{"formula": "antipolar orthorhombic (Pbca) Hf0.5Zr0.5O2 with Ce on 6.25% of the cation sites", "case": "clamped to the polar phase's (001) plane at 0% biaxial strain, in its own lowest orientation, one quasi-random Hf15Zr15Ce2O64 cell", "xc": "r²SCAN+rVV10", "Q_Bader(Ce), mean [e]": 2.41, "Q_Bader(Hf), mean [e]": 2.73, "Q_Bader(Zr), mean [e]": 2.69, "Q_Bader(O), mean [e]": -1.35}
{"formula": "ZrO2:Ce (12.5 cat%) in the monoclinic P21/c phase", "case": "on a (001) polar-phase template at +2% epitaxial strain, in its own energetically favored orientation, one Zr28Ce4O64 quasirandom configuration", "xc": "r²SCAN+rVV10", "Q_Bader(Ce), mean [e]": 2.41, "Q_Bader(Zr), mean [e]": 2.68, "Q_Bader(O), mean [e]": -1.32}
{"formula": "HfO2:Ce (12.5 cat%) in the monoclinic P21/c phase", "case": "on a (111) polar-phase template at +2% epitaxial strain, in its own energetically favored orientation, one Hf28Ce4O64 quasirandom configuration", "xc": "r²SCAN+rVV10", "Q_Bader(Ce), mean [e]": 2.41, "Q_Bader(Hf), mean [e]": 2.72, "Q_Bader(O), mean [e]": -1.34}
{"formula": "Ce-doped t-HfO2 (P42/nmc, 6.25% Ce on cation sites)", "case": "on a (111) polar-phase template at +1% epitaxial strain, in its own energetically favored orientation, one Hf30Ce2O64 quasirandom configuration", "xc": "r²SCAN+rVV10", "remark": "the tetragonal cell is distorted, and is tetragonal only on average", "Q_Bader(Ce), mean [e]": 2.43, "Q_Bader(Hf), mean [e]": 2.73, "Q_Bader(O), mean [e]": -1.36}
{"formula": "Ce-doped t-ZrO2 (P42/nmc, 6.25% Ce on cation sites)", "case": "on a (111) polar-phase template at -1% epitaxial strain, in its own energetically favored orientation, one Zr30Ce2O64 quasirandom configuration", "xc": "r²SCAN+rVV10", "Q_Bader(Ce), mean [e]": 2.42, "Q_Bader(Zr), mean [e]": 2.70, "Q_Bader(O), mean [e]": -1.34}
{"formula": "polar orthorhombic (Pca21) Hf0.5Zr0.5O2 with Ce on 3.12% of the cation sites", "case": "stress-free, one quasi-random Zr16Hf15CeO64 cell", "xc": "r²SCAN+rVV10", "Q_Bader(Ce), mean [e]": 2.41, "Q_Bader(Hf), mean [e]": 2.73, "Q_Bader(Zr), mean [e]": 2.69, "Q_Bader(O), mean [e]": -1.35}
{"formula": "ZrO2 + 3.12 at.% Ce (cation basis), orthorhombic Pbca, antipolar", "case": "no applied stress, one SQS realization with cell contents Zr31CeO64", "xc": "r²SCAN+rVV10", "Q_Bader(Ce), mean [e]": 2.41, "Q_Bader(Zr), mean [e]": 2.69, "Q_Bader(O), mean [e]": -1.34}
{"formula": "Ce-doped t-Hf0.5Zr0.5O2 (P42/nmc, 9.38% Ce on cation sites)", "case": "no applied stress, one SQS realization with cell contents Zr15Hf14Ce3O64", "xc": "r²SCAN+rVV10", "Q_Bader(Ce), mean [e]": 2.42, "Q_Bader(Hf), mean [e]": 2.73, "Q_Bader(Zr), mean [e]": 2.70, "Q_Bader(O), mean [e]": -1.34}
{"formula": "ZrO2 + 12.5 at.% Ce (cation basis), orthorhombic Pbca, antipolar", "case": "no applied stress, one SQS realization with cell contents Zr28Ce4O64", "xc": "r²SCAN+rVV10", "Q_Bader(Ce), mean [e]": 2.41, "Q_Bader(Zr), mean [e]": 2.69, "Q_Bader(O), mean [e]": -1.33}
{"formula": "ZrO2 + 25 at.% Ce (cation basis), orthorhombic Pbca, antipolar", "case": "no applied stress, one SQS realization with cell contents Zr24Ce8O64", "xc": "r²SCAN+rVV10", "Q_Bader(Ce), mean [e]": 2.41, "Q_Bader(Zr), mean [e]": 2.69, "Q_Bader(O), mean [e]": -1.31}
{"formula": "Hf0.25Zr0.75O2 + 6.25 at.% Ce (cation basis), orthorhombic Pbca, antipolar", "case": "no applied stress, one SQS realization with cell contents Zr23Hf7Ce2O64", "xc": "r²SCAN+rVV10", "Q_Bader(Ce), mean [e]": 2.41, "Q_Bader(Zr), mean [e]": 2.69, "Q_Bader(Hf), mean [e]": 2.73, "Q_Bader(O), mean [e]": -1.34}
{"formula": "non-polar orthorhombic (Pbcn) HfO2 with Ce on 3.12% of the cation sites", "case": "stress-free, one quasi-random Hf31CeO64 cell", "xc": "r²SCAN+rVV10", "Q_Bader(Ce), mean [e]": 2.44, "Q_Bader(Hf), mean [e]": 2.74, "Q_Bader(O), mean [e]": -1.36}